1. CsDyCdSe3 in Cmcm: r2SCAN+rVV10 cesium phonon band centre 55 cm⁻¹, dysprosium phonon band centre 95 cm⁻¹, cadmium phonon band centre 110 cm⁻¹, selenium phonon band centre 135 cm⁻¹
2. MnFe(PO4)2 in Pmn2_1: r2SCAN+U manganese phonon band centre 264 cm⁻¹, iron phonon band centre 244 cm⁻¹, phosphorus phonon band centre 632 cm⁻¹, oxygen phonon band centre 518 cm⁻¹